Calculated properties

Pb2SSe2Sn2Te (space group P4/mmm), superlattice with 1/1 periodicity by GGA-PBEsol -> volume 28.0 Å³/atom
Br3I3MgSn2 (space group P-31m), superlattice with 2/2 periodicity by LDA -> volume 32.8 Å³/atom